Simulation summary

At the PET-OMat-S (machine-learned potential) level, the point defect $\mathrm{K_{Sr}}$ (next to 4 Ag and 3 Ga) in orthorhombic Sr$_{2}$AgGa (space group #38) (1 of 12 replaced) shows a substitution energy E$_{sub}$ of 0.8 eV.
According to HSE06, the point defect $\mathrm{Ta_{W}}$ in cubic Ra$_{2}$ScWO$_{6}$ (space group #225) (1 of 4 replaced) (remark: doubtful: it includes the strain energy of another functional's geometry) has a substitution energy E$_{sub}$ of -3.9 eV.
According to r2SCAN, the point defect $\mathrm{Sc_{Y}}$ (site 1 of 3) in tetragonal Y$_{5}$Ag (space group #123) (1 of 20 replaced) has a substitution energy E$_{sub}$ of 0.1 eV.
According to LDA, the point defect $\mathrm{Pb_{Ga}}$ (site 2 of 2) in γ-gallium monoselenide (space group #160) (1 of 14 replaced) (remark: doubtful: it includes the strain energy of another functional's geometry) has a substitution energy E$_{sub}$ of 1.7 eV.
At the r2SCAN level, the point defect $\mathrm{Be_{Sn}}$ in hexagonal Cu$_{3}$Sn (space group #194) (1 of 6 replaced) shows a substitution energy E$_{sub}$ of 0.4 eV.
According to HSE06, the point defect $\mathrm{Mg_{In}}$ in tetragonal LaAuZn$_{2}$In (space group #119) (1 of 5 replaced) has a substitution energy E$_{sub}$ of 0.4 eV.
At the r2SCAN+SOC level, the point defect $\mathrm{Mg_{Ti}}$ in cubic TiV$_{3}$ (space group #225) (1 of 8 replaced) shows a substitution energy E$_{sub}$ of 1.1 eV.
At the PBEsol level, the point defect $\mathrm{Ge_{In}}$ in orthorhombic Mg$_{2}$InPN$_{4}$ (space group #31) (1 of 8 replaced) shows a substitution energy E$_{sub}$ of 1.0 eV.